compound & case & method & remark & C_Q(⁶⁷Zn) [MHz] \\
\hline
amorphous gallium zinc oxide with an atomic Ga:Zn ratio of 1:2 & Zn atom (bonded to 4 O and 1 H; to 4 O without the defect; 1.73 Å from the defect) at interstitial H (charge -1; as H on metal; nearest metals Zn at 1.6 Å, Zn at 1.7 Å, Zn at 2.0 Å, Zn at 2.7 Å and Zn at 3.4 Å) & LAK on r2SCAN geometries & such values missed their lab check; a learned potential made the glass; usually not the lowest form at this charge & -10.3 \\